Cd2Hg2SSe3 (P3m1), (11-20) surface, 10.7 Å film | r2SCAN | surface energy: 0.24 J/m²
Ca2CuFeO3S (P4/nmm), (100) surface, 7.5 Å film | SevenNet-l3i5 (machine-learned potential) | surface energy: 0.65 J/m²
HfSn3S3Se5 (P3m1), point defect Sb(S) (site 3 of 3), 1 in 9 | LDA (remark: doubtful: it includes the strain energy of another functional's geometry) | substitution energy: 1.71 eV
Mg3IrAu2 intermetallic (P4/mmm) | r2SCAN | N(E) within ~0.2 eV of E_F: 0.256 states/eV per atom
silver zirconium chloride Ag2ZrCl6 (R-3), (0001) surface, 11.7 Å film | HSE06 | surface energy: -0.01 J/m²
La3Y2Au3 intermetallic (Immm) | PBEsol | bulk modulus B_0: 60 GPa
Sc3Te4 (Pbam), Br substituting for Te (4-fold site), 1 in 16 | HSE06 | substitution energy: 0.04 eV
Mg2Cd2S2TeSe (Pm) | HSE06 | calculated band gap E_g: 2.13 eV
ordered MoS1.5Se0.5 (R3m), point defect P(Se) (site 1 of 2), 1 in 6 | LDA (remark: doubtful) | total spin moment m_s of the cell: 0.000 Bohr magnetons | maximum local spin moment: 0.000 Bohr magnetons
yttrium tin nitride Y2SnN (R-3m), (11-20) surface, 3.5 Å film | r2SCAN | surface energy: 0.90 J/m²
Tl2SeBr6 (I4/m), (101) surface, 5.9 Å film | r2SCAN | surface energy: 0.07 J/m²
arsenic pentaselenide (Fdd2), point defect Bi(Se) (next to 2 As), 1 in 20 | PBEsol | average distance from the dopant site to its 2 nearest neighbors: 2.778 Å | change in cell volume per atom: -8.920 %
half-Heusler TaIrGe | r²SCAN+D3(BJ) | reciprocal of the direction-averaged inverse hole effective mass: 0.637 m0
scandium gallium nitride Sc5GaN6 (C2/m), (010) surface, 4.7 Å film | HSEsol | calculated band gap E_g: 0.38 eV
CaPuO4 (R-3m), (11-20) surface, 7.7 Å film | HSE06 | maximum local spin moment: 2.697 Bohr magnetons
Sr2Pt4CuAl3 intermetallic (P-4m2), point defect Zn(Al) (4-fold site), 1 in 12 | PBEsol | N(E) within ~0.4 eV of E_F: 0.441 states/eV per atom